## bare Ti(0001), ordered monolayer of the amine C8H19N (R-NH2 → RNH2*, R = octyl), 5.39 molecules per nm², 2 per cell
rev-vdW-DF2 results
remark: this kind of calculation missed its lab check; r2SCAN+rVV10's magnetism here may be an artefact; such tilts were far too large; without spin, though the layer may be magnetic
mean tilt of the tails from the surface normal: 21 degrees

## clean TiN(100) surface, ordered monolayer of the sulfonic acid C18H38O3S (R-SO3H → RSO3* + ½ H2, R = octadecyl), 2-molecule cell, 3.2 molecules/nm²
rev-vdW-DF2 results
remark: this kind of calculation missed its lab check; such tilts were far too large
mean tilt of the tails from the surface normal: 56 degrees

## clean RuAl(110) surface, ordered monolayer of the alcohol C12H26O (R-OH → RO* + ½ H2, R = dodecyl), 2-molecule cell, 3.19 molecules/nm²
rev-vdW-DF2 results
remark: this kind of calculation missed its lab check; r2SCAN+rVV10's magnetism here may be an artefact; such tilts were far too large
mean tilt of the tails from the surface normal: 55.5 degrees

## uncovered (110) surface of TiO2 with the rutile structure, ordered monolayer of the phosphonic acid C11H23O3P (R-PO(OH)2 → RPO3H* + H*, R = undec-10-enyl, H* on a surface anion), 2-molecule cell, 3.49 molecules/nm²
rev-vdW-DF2 results
remark: this kind of calculation missed its lab check; sensitive to the slab's thickness; such tilts were far too large; protons moved, so the layer isn't quite the equation's product
mean tilt of the tails from the surface normal: 52 degrees

## Si(111), with one OH on each top Si atom, ordered monolayer of the silanetriol C8H20O3Si (O-H* + R-Si(OH)3 → O-Si(OH)2R* + H2O, R = octyl), 2-molecule cell, 3.13 molecules/nm²
rev-vdW-DF2 results
remark: this kind of calculation missed its lab check; such tilts were far too large; the silanes aren't cross-linked
mean tilt of the tails from the surface normal: 54.5 degrees

## bare tetragonal SrTiO3(001), SrO-ended, ordered monolayer of the alcohol C4H10O (R-OH → RO* + H*, R = butyl, H* on a surface anion), 3-molecule cell, 4.95 molecules/nm²
rev-vdW-DF2 results
remark: this kind of calculation missed its lab check; such tilts were far too large
mean tilt of the tails from the surface normal: 39 degrees

## W(110) (clean surface), ordered monolayer of the thiol C6HF5S (R-SH → RS* + ½ H2, R = pentafluorophenyl), 2-molecule cell, 4.04 molecules/nm²
rev-vdW-DF2 results
remark: this kind of calculation missed its lab check; such tilts were far too large
mean tilt of the tails from the surface normal: 10 degrees

## bare wurtzite ZnO(10-10), ordered monolayer of the phosphonic acid C12H24F3O3P (R-PO(OH)2 → RPO3H* + H*, R = 12,12,12-trifluorododecyl, H* on a surface anion), 2-molecule cell, 2.39 molecules/nm²
rev-vdW-DF2 results
remark: this kind of calculation missed its lab check; such tilts were far too large; protons moved, so the layer isn't quite the equation's product
mean tilt of the tails from the surface normal: 63 degrees